Calculated properties

compound & method & remark & result \\
\hline
reaction Ti(CH3CH(CH3)OH)(CH3CH(CH3)O)N* → Ti(CH3CH(CH3)O)N* + CH3CH(CH3)OH* on N/Ti-terminated TiN(100) & harmonic transition-state theory on optB88-vdW//rev-vdW-DF2 & the same calculation in rev-vdW-DF2 missed its lab check on barriers & log10 of the forward rate coefficient in s⁻¹ at 200 °C 4.8; log10 of the forward rate coefficient in s⁻¹ at 300 °C 6.4; log10 of the forward rate coefficient in s⁻¹ at 400 °C 7.4 \\
step in which adsorbed NbCl5 and adsorbed SiI3 react to give adsorbed NbCl4 and adsorbed SiClI3 on Si-terminated NbSi2(10-12) & harmonic transition-state theory on optB88-vdW//rev-vdW-DF2 & the same calculation in rev-vdW-DF2 missed its lab check on barriers; a lower path, on which other bonds change too, may exist; further bonds break past the saddle & log10 of the forward rate constant in s⁻¹ at 200 °C, per site at unit coverages 2.3; log10 of the forward rate constant in s⁻¹ at 300 °C, per site at unit coverages 4.1; log10 of the forward rate constant in s⁻¹ at 400 °C, per site at unit coverages 5.3; common logarithm of the rate constant of the back reaction in s⁻¹ per site, at 300 °C and unit coverages 10.1 \\
scission of CH2N* into HCN* and H* on the (011) face of IrSi terminated by Si (axes b < a < c) & harmonic transition-state theory on rev-vdW-DF2 & this method missed its lab check on barriers & log10 of the forward rate coefficient in s⁻¹ at 200 °C 1.6; log10 of the forward rate coefficient in s⁻¹ at 300 °C 3.3; log10 of the forward rate coefficient in s⁻¹ at 400 °C 4.5; common logarithm of the rate constant of the back reaction in s⁻¹ per site, at 300 °C and unit coverages 3.8 \\
dissociation AlCl* → Al* + Cl* on Al/Co-terminated CoAl(110) & harmonic transition-state theory on r2SCAN+rVV10//rev-vdW-DF2 & the same calculation in rev-vdW-DF2 missed its lab check on barriers; the slab's lower magnetic state isn't used & log10 of the forward rate coefficient in s⁻¹ at 200 °C 0.9; log10 of the forward rate coefficient in s⁻¹ at 300 °C 2.9; log10 of the forward rate coefficient in s⁻¹ at 400 °C 4.3; common logarithm of the rate constant of the back reaction in s⁻¹ per site, at 300 °C and unit coverages 8.0; reactive sticking coefficient at 300 °C (log10) 0.0 \\
reaction MoCp2* + H* → Mo(Cp)* + CpH* on Mo(321) & harmonic transition-state theory on r2SCAN+rVV10//rev-vdW-DF2 & the same calculation in rev-vdW-DF2 missed its lab check on barriers; the saddle is only one stage's, and another may be higher; the barrier may be far too high, as the path may not begin at the reactant's lowest pose; DFT didn't follow the whole path; the saddle is mainly another motion than the bond's breaking & log10 of the forward rate constant in s⁻¹ at 200 °C, per site at unit coverages -4.6; log10 of the forward rate constant in s⁻¹ at 300 °C, per site at unit coverages -1.6; log10 of the forward rate constant in s⁻¹ at 400 °C, per site at unit coverages 0.6; common logarithm of the rate constant of the back reaction in s⁻¹ per site, at 300 °C and unit coverages 5.4 \\
SiF4* → SiF3* + F* on the Si-terminated CoSi2(111) surface & harmonic transition-state theory on optB88-vdW//rev-vdW-DF2 & the same calculation in rev-vdW-DF2 missed its lab check on barriers & log10 of the forward rate coefficient in s⁻¹ at 200 °C 0.9; log10 of the forward rate coefficient in s⁻¹ at 300 °C 2.8; log10 of the forward rate coefficient in s⁻¹ at 400 °C 4.2; common logarithm of the rate constant of the back reaction in s⁻¹ per site, at 300 °C and unit coverages -0.2; reactive sticking coefficient at 300 °C (log10) -9.9 \\
fragmentation of adsorbed SiFN(CH3)2 into N(CH3)2 and SiF adspecies on Si-terminated t-WSi2(112) & harmonic transition-state theory on r2SCAN+rVV10//rev-vdW-DF2 & the same calculation in rev-vdW-DF2 missed its lab check on barriers; the surface itself rearranges & log10 of the forward rate coefficient in s⁻¹ at 200 °C 12.1; log10 of the forward rate coefficient in s⁻¹ at 300 °C 12.3; log10 of the forward rate coefficient in s⁻¹ at 400 °C 12.5; common logarithm of the rate constant of the back reaction in s⁻¹ per site, at 300 °C and unit coverages 10.6 \\
reaction CNH2* → NH2* + C* on Si-terminated HfSi(210) (axes b < c < a) & harmonic transition-state theory on r2SCAN+rVV10//rev-vdW-DF2 & the same calculation in rev-vdW-DF2 missed its lab check on barriers & log10 of the forward rate coefficient in s⁻¹ at 200 °C -1.9; log10 of the forward rate coefficient in s⁻¹ at 300 °C 1.0; log10 of the forward rate coefficient in s⁻¹ at 400 °C 3.1 \\
the reaction CH2CHC* → CH2CC* + H* on Ir(211) & harmonic transition-state theory on r2SCAN+rVV10//rev-vdW-DF2 & the same calculation in rev-vdW-DF2 missed its lab check on barriers & log10 of the forward rate coefficient in s⁻¹ at 200 °C 10.2; log10 of the forward rate coefficient in s⁻¹ at 300 °C 10.8; log10 of the forward rate coefficient in s⁻¹ at 400 °C 11.1; common logarithm of the rate constant of the back reaction in s⁻¹ per site, at 300 °C and unit coverages 5.3 \\
CH2CNHC(ads) → CH2CNC(ads) + H(ads) on the Rh(111) surface & harmonic transition-state theory on r2SCAN+rVV10//rev-vdW-DF2 & the same calculation in rev-vdW-DF2 missed its lab check on barriers; the slab's lower magnetic state isn't used & log10 of the forward rate coefficient in s⁻¹ at 200 °C 0.4; log10 of the forward rate coefficient in s⁻¹ at 300 °C 2.7; log10 of the forward rate coefficient in s⁻¹ at 400 °C 4.2; common logarithm of the rate constant of the back reaction in s⁻¹ per site, at 300 °C and unit coverages 0.6 \\
bond cleavage in adsorbed CH3CH2CH3 yielding CH3CH2CH2* + H* on the Mo/Si termination of tetragonal MoSi2(110) & harmonic transition-state theory on optB88-vdW//rev-vdW-DF2 & the same calculation in rev-vdW-DF2 missed its lab check on barriers & log10 of the forward rate coefficient in s⁻¹ at 200 °C 1.8; log10 of the forward rate coefficient in s⁻¹ at 300 °C 3.6; log10 of the forward rate coefficient in s⁻¹ at 400 °C 4.9; common logarithm of the rate constant of the back reaction in s⁻¹ per site, at 300 °C and unit coverages 6.8; reactive sticking coefficient at 300 °C (log10) -7.1 \\
Langmuir–Hinshelwood step Ti(CH3CH(CH2)CH3)Cl3(ad) + H(ad) → TiCl3(ad) + CH3CH(CH3)CH3(ad) on Al3Ti(110) with Al termination & harmonic transition-state theory on RPBE//rev-vdW-DF2 & - & log10 of the forward rate constant in s⁻¹ at 200 °C, per site at unit coverages 7.8; log10 of the forward rate constant in s⁻¹ at 300 °C, per site at unit coverages 8.8; log10 of the forward rate constant in s⁻¹ at 400 °C, per site at unit coverages 9.5; common logarithm of the rate constant of the back reaction in s⁻¹ per site, at 300 °C and unit coverages -0.3 \\